[rMS-RPBEl] Y7RuI12 in R-3, Br incorporated on the I sublattice (Br(I)) (site 1 of 2), substitution level 1/24: density of electronic states g(E) within roughly 0.4 eV on either side of the Fermi level = 0.404 states/eV per atom, spin polarization ratio near the Fermi energy = -20.88 %, net spin magnetisation per cell = 1.964 μB, largest local spin magnetic moment μ_spin = 0.147 μB